Computed values

According to PBEsol+DMFT, a (10-10)-oriented surface of CoCuRu in P-3m1 (4.5 Å film) has a theoretical band gap of 0.0 eV.